A surface N atom (bonded to H and Si, and to Hf of the adsorbate; 0.9 Å below the adsorbate-free surface's top heavy atom) beside the adsorbed product of the step N-H* + HfCl4 → N-HfCl3* + HCl on NH₂/NH-terminated a-Si₃N₄ (4.3 NH₂ nm⁻², 4.3 NH nm⁻²) (0.86 nm⁻² coverage) was studied in r²SCAN+rVV10 (remark: one small patch, and a learned potential made the glass; the surface is metastable, as it has a lower form; the product may have lower forms), where its nitrogen–hydrogen bond length equals 1.01 Å, its nitrogen–silicon bond length equals 1.70 Å and its d(N–Hf_ads) equals 2.04 Å.